First-principles data

Cs4AgAuBi2 (C2/m)
functional: r²SCAN
ΔE_mix vs. Cmcm Cs₂AuBi and Cmcm Cs₂AgBi: 2.126 meV atom⁻¹

Cs8Ag3AuBi4 (C2/m)
functional: PBE0
remark: doubtful: it includes the strain energy of another functional's geometry
ΔE_mix vs. Cmcm Cs₂AuBi and Cmcm Cs₂AgBi: 0.798 meV atom⁻¹